First-principles data

r2SCAN-D4//ωB97X-D3(BJ) run on gas-phase abstraction Ti(CH3CH(CH3)O)4 + CH3 → Ti(CH3CH(CH2)O)(CH3CH(CH3)O)3 + CH4 (remark: the same calculation in ωB97M-V missed its lab check on transition metals' reaction enthalpies) finished: reaction enthalpy ΔH_r (298 K) = -11.7 kJ mol⁻¹
r²SCAN run on hexagonal TaB2 (space group P6/mmm), Pt_i migration finished: Q_B(Pt, TS) from Bader charge analysis = -0.85 e, magnetic moment of Pt at the transition state = 0 μB, V_rel (saddle point) = 30.0 Å3, shortest Pt-B interatomic distance at the saddle point = 2.24 Å, shortest Pt-Ta interatomic distance at the saddle point = 2.54 Å
HSE run on oxygen vacancy with 2 incorporated fluorine atoms near the interface of amorphous Hf0.5Zr0.5O2 on amorphous SiO2, 1.2 Å into the a-Hf0.5Zr0.5O2 from interface 1 (remark: one site in one model; a nearby site is lower; a lower state of another sort isn't counted; a lower structure may be missing; includes a wider rearrangement of the stack; not checked against measurements) finished: E_reaction (passivation, F2 reservoir) at E_F = E_midgap of amorphous Hf0.5Zr0.5O2, negative for exothermic = -7.85 eV, passivation reaction energy (negative if exothermic) from 2 HF, releasing H2, Fermi level at mid-gap of amorphous Hf0.5Zr0.5O2 = -2.04 eV
RPBE on rescaled r2SCAN geometries run on hexagonal Ti (space group P6_3/mmc), free-standing 2.9 nm thick (10-11) film, slab of 26 atomic layers cleaved to leave Ti 0.37 Å above the underlying plane on each face (remark: this method missed its lab check on elements' work functions) finished: work function Φ = 3.91 eV
r²SCAN run on a-Ga-Zn-O (cation ratio Ga:Zn = 1:1), O atom (bonded to 1 Ga and 3 Zn; 3.86 Å from the defect) at an O vacancy holding one H (charge -1; as H on metal; the missing O was bonded to 2 Ga and 2 Zn; nearest metals Ga at 1.1 Å, Ga at 1.7 Å, Zn at 2.3 Å, Zn at 2.4 Å and Zn at 3.5 Å) (remark: such values missed their lab check; a learned potential made the glass; metals trap two of the electrons) finished: oxygen-17 quadrupolar coupling C_Q = 4.32 MHz, quadrupolar asymmetry parameter η_Q = 0.46
PBE0-D3(BJ)//ωB97X-D3(BJ) run on gas-phase dissociative electron attachment e⁻ + GaH2(hmds) → GaH(hmds)⁻ + H, hmds: bis(trimethylsilyl)amido (remark: not checked against measurements) finished: thermochemical threshold at 0 K = 1.63 eV
GGA-PBEsol run on InP (space group F-43m), ordered alloy with N on 1 of 8 P sites, neutral In8P7N cell of symmetry F-43m, in shear on (111) along [11-2], other stresses relaxed finished: true shear stress τ at γ = 28.9% = 3.18 GPa, true shear stress τ at γ = 29.8% = 2.99 GPa, true shear stress τ at γ = 31.5% = 3.01 GPa
HSE run on ZnO, interstitial Fe, lowest-energy structure on the migration pathway (remark: a rival form or path lies close; not checked against measurements) finished: relaxation volume ΔV_rel of the +2 charge state, Fermi energy at the valence band edge = 16.1 Å3, trace of the relaxation volume tensor for q = +2, E_F at the CBM = 21.3 Å3
r2SCAN+rVV10 on rescaled rev-vdW-DF2 geometries run on subsurface H interstitial in Ti5Si3(0001) (Si/Ti termination), 2.1 × 10¹⁴ H atoms/cm², most stable position in the 2.15–4.3 Å depth range (remark: the same calculation in rev-vdW-DF2 missed its lab check on pure metals; the slab may have a lower magnetic state) finished: E_abs = E(host + H) − E(host) − ½ E(H2, gas) = -0.64 eV, ΔE relative to on-surface H = 0.82 eV
r2SCAN molecular dynamics run on cubic GaP (space group F-43m), recoiling Ga atom, [-1 0.15 0.55] recoil in a 144-atom cell at 0 K, 4-fold P coordination, launched 46° from the vector to a bonded neighbour, initial line of flight passing 1.1 Å from the P atom 4.4 Å ahead finished: max. KE of any other atom (E_PKA = 6.91 eV) = 1.2 eV, max. KE of any other atom (E_PKA = 8.29 eV) = 1.3 eV, max. KE of any other atom (E_PKA = 9.95 eV) = 1.6 eV, max. KE of any other atom (E_PKA = 11.9 eV) = 1.6 eV, max. KE of any other atom (E_PKA = 14.3 eV) = 2.2 eV, max. KE of any other atom (E_PKA = 17.2 eV) = 2.6 eV
r2SCAN+rVV10 run on clean Ru(0001), band of the antisymmetric C-H stretch of CH3 bonded to C (6 modes per cell) at the reacting site after the step Cu(acac)2 → Cu(acac)* + acac*, supercell cross-section 1.0 nm² (remark: not checked against measurements; the product may have lower forms) finished: surface-normal component of the infrared intensity per cell = 3.7 km/mol
r²SCAN run on a-In–Ga–Zn–O with cation ratio In:Ga:Zn = 3:2:1, nearest metal to an H on metal at an O vacancy holding two H (charge 0) (remark: such values missed their lab check, which had only other elements; a learned potential made the glass) finished: ¹¹⁵In NMR quadrupolar coupling magnitude abs(C_Q), averaged over 6 In sites = 295 MHz, min. absolute ¹¹⁵In QCC (C_Q, 6 In sites) = 103 MHz, ¹¹⁵In C_Q magnitude (max. of 6 In sites) = 443 MHz, 1σ variation over 6 In sites in the unsigned ¹¹⁵In NMR quadrupolar coupling C_Q = 134 MHz